* Cu18Mg4LaBa in P-6m2, compare: mixture: RPBE volume calculated with the RPBE functional 16.09 Å³ per atom, E_form (GGA-RPBE) -0.114 eV per atom
* Cu3SeCl2(011) in Imm2: DFT (r2SCAN) γ_surf 0.20 J/m2
* NaSr3Pb3Cl13 in R3: DFT (r2SCAN) atomic volume 29.3 Å³ per atom
* PdK2Si5S12(100) in P4/mbm: DFT (r2SCAN) γ_surf 0.09 J/m2
* EuCoP in P63/mmc: DFT (r2SCAN) calculated density 7.28 g/cm³, formation energy with respect to competing phases 122 meV per atom, E_coh 4.29 eV per atom, total density of states (TDOS) at EF 1.01 per eV per atom
* Nb4O5 in P42/nmc: hybrid DFT (HSE06) theoretical E_gap 0.87 eV
* ThSc8Ge2S8 in Cmcm: DFT (r2SCAN) atomic volume 19.4 Å³ per atom
* Ga11ZnBi12O48 in Cmmm: hybrid DFT (HSE06) (remark: the magnetic order is undecided) magnetic moment per atom 0.01 Bohr magnetons per atom
* GaFe4As in P-62m: DFT (r2SCAN) magnetic moment per atom 1.67 Bohr magnetons per atom
* Hf2In2N in P-3m1: DFT (r2SCAN) ΔHf -0.90 eV per atom
* SrSnAs2 in R-3m: r2SCAN+rVV10 lowest antisite pair formation energy 0.21 eV
* MoSi7Se8S7Cl in P1: r2SCAN+rVV10 (remark: the magnetic order is undecided) largest atomic magnetic moment 1.92 μB, saturation magnetization 0.06 T, energy advantage of parallel spin alignment over the best alternative arrangement 0.0 meV per magnetic atom